Computed values

When chalcopyrite-type CuPN2 is calculated with r2SCAN, the κL anisotropy (max/min) at room temperature from the r²SCAN phonon BTE is 1.29, the lowest directional κL at room temperature (r2SCAN) is 13.20 W m-1 K-1, the mean fractional phonon linewidth at room temperature from r²SCAN Boltzmann transport calculations is 2.4 %, the largest eigenvalue of κ_lat (r2SCAN, phonon BTE, T = 300 K) is 16.94 W m-1 K-1, the Λ50 at room temperature (phonon BTE, r2SCAN) is 283.9 nm and the isotropic average of the lattice thermal conductivity tensor at room temperature without isotopic disorder (phonon Boltzmann equation, r2SCAN meta-GGA) is 14.48 W m-1 K-1.